DFT results

Formula  Symmetry  Case  Method  Remark  Result  measured
Ru₃SiSnY  P-6m2  ε_biax = +1.2% in the (0001) plane  PBE  -  density of states within about 0.2 eV of the Fermi level 0.955 states/eV per atom; spin polarisation near the Fermi level -15.10 %; largest spin moment on one atom 0.198 μB; energy relative to the unstrained cell 3.484 meV/atom; mean in-plane stress, positive in tension 2.566 GPa  -
CoPt2NiSi2  R3m  at 6 GPa  PBEsol  -  density of states within about 0.2 eV of the Fermi level 0.639 states/eV per atom  -
FeNi  Pm-3m  -  PBEsol  -  density of states within about 0.2 eV of the Fermi level 1.638 states/eV per atom; mean Fermi velocity 2.613 10⁵ m/s; spin polarisation near the Fermi level -79.50 %; largest spin moment on one atom 2.819 μB  Fe0.5Ni0.5 (alloy, Fm-3m): ordered moment 2.6 μB (for Fe, neutron diffraction and magnetometry)
ordered NbS₁.₅Se₀.₅  P3m1  ε_biax = +1% in the (0001) plane  GFN1-xTB (tight binding)  -  density of states within about 0.2 eV of the Fermi level 1.520 states/eV per atom; energy relative to the unstrained cell 1.454 meV/atom; mean in-plane stress, positive in tension 1.145 GPa  -
AgCuSn  I4/mmm  -1.2% uniaxial strain along [110]  PBE  -  density of states within about 0.2 eV of the Fermi level 0.316 states/eV per atom; energy relative to the unstrained cell 0.594 meV/atom; uniaxial stress, positive in tension -0.795 GPa  -
O₆Pb₂TaTi  P4/mmm  uniaxial [110] strain of +0.8%  LDA  -  density of states within about 0.2 eV of the Fermi level 0.270 states/eV per atom; energy relative to the unstrained cell 0.347 meV/atom; uniaxial stress, positive in tension 1.262 GPa  -
Al₂MoTi  P4/mmm  -  PBE  -  density of states within about 0.2 eV of the Fermi level 0.786 states/eV per atom; Drude plasma energy (mean over directions) 4.216 eV; Drude plasma energy (in the basal plane) 3.690 eV; Drude plasma energy (along c) 5.107 eV; resistivity times mean free path, ρλ (mean over directions) 12.71 10⁻¹⁶ Ω m²; resistivity times mean free path, ρλ (in the basal plane) 14.56 10⁻¹⁶ Ω m²  -
NiAs-type BiRh  P63/mmc  -  r2SCAN+rVV10  -  density of states within about 0.2 eV of the Fermi level 0.604 states/eV per atom; mean Fermi velocity 6.471 10⁵ m/s  -
Co₅Mo₃  R32  constrained to the W₅Mo₃ lattice  LDA  doubtful  density of states within about 0.2 eV of the Fermi level 1.307 states/eV per atom  -
NbSi₄Ti  F222  -  PBE  -  density of states within about 0.2 eV of the Fermi level 0.259 states/eV per atom  -
ordered PtSSe₀.₅Te₀.₅  P3m1  -  r2SCAN+D3(BJ)  -  density of states within about 0.2 eV of the Fermi level 0.586 states/eV per atom  -
AlBP₂  P-3m1  -  r2SCAN+rVV10  -  density of states within about 0.2 eV of the Fermi level 0.299 states/eV per atom  -
LaCuGe  P63/mmc  on the lattice of LaCuSn  WC  doubtful  density of states within about 0.2 eV of the Fermi level 0.212 states/eV per atom  -
AlAuCdS₄  R3m  -  PBEsol  -  density of states within about 0.2 eV of the Fermi level 0.443 states/eV per atom  -
Ti4MoAl3  Cm  -2% biaxial strain in the (100) plane  PBEsol  doubtful: the average over energy may be far from the value at the Fermi level itself, and can even change the other way  density of states within about 0.2 eV of the Fermi level 0.812 states/eV per atom  -
Ti2VCu3  P3m1  at 8 GPa  r2SCAN  -  density of states within about 0.2 eV of the Fermi level 0.853 states/eV per atom  -